DFT results

formula  system  functional  remark  result
ZrCp(NMe2)3 adsorbed on Ir(111), with a quarter layer of O in fcc hollows (2×2)  coverage 0.98 per nm², intact  rev-vdW-DF2  not checked against measurements  adsorption energy, negative when adsorption is favourable -2.00 eV
the reaction 3 IrCl(CO)3(g) + 13/2 SiH4(g) → Ir3Si5(s) + 3/2 SiCl2(g) + 9 CO(g) + 13 H2(g)  -  ωB97M-V with measured sublimation enthalpies and rev-vdW-DF2's formation energy of the solid  this method missed its lab check  reaction enthalpy at 298 K -2.64 eV